Simulation summary

MS0 predicts that Zn2AgSc [Fm-3m] has a density of states within about 0.2 eV of the Fermi energy of 0.337 states/eV per atom and a ⟨v_F⟩ of 6.576 10⁵ m/s.
r²SCAN+D3(BJ) gives HIrS2 [Pmn2_1] a ΔH_f of -0.4 eV/atom.
PBEsol predicts that Sn3Cu6AuNi2 [Imm2] (at 20 GPa) has a density of states within about 0.4 eV of the Fermi energy of 0.360 states/eV per atom.
SOGGA gives MnLi2Cl4 [I-42m] (+2.4% biaxial strain in the (001) plane) a magnetization M of 0.7 μB per atom.
PBEsol predicts that Al6GaBN8 [P3m1] has a ΔH_f of -1.2 eV/atom.
HSE06 predicts that Cu3Ca3As2Sb [P-62m] (remark: doubtful: it includes the strain energy of another functional's geometry) has a ΔH_f of -0.8 eV/atom.
r2SCAN gives TiFeBiSrO6 [R3] (remark: not the ground state) a magnetization M of 0.5 μB per atom.
M06-HF gives RhThAs [F-43m] a computed E_gap of 5.3 eV.
r2SCAN gives PbSrH2O2ClBr [P3m1] (-0.8% uniaxial strain along [11-20]) an orientationally averaged effective hole mass (harmonic average) of 1.857 mₑ, a strain energy E_s of 0.220 meV/atom and a longitudinal stress in uniaxial tension (+) or compression (−) of -0.343 GPa.
mBEEF predicts that C26H28N4O2 [P2_1/c] has a computed minimum direct band gap of 2.257 eV.
PET-MAD-S 1.6 (machine-learned potential) predicts that AgCu2AsTe4 [I-42m] (remark: without LO-TO splitting) has a maximum zone-center phonon frequency (no LO-TO splitting) of 188 cm-1.
PBEsol gives CoCu4Ti7 [Cmm2] a density of states within about 0.4 eV of the Fermi energy of 1.274 states/eV per atom.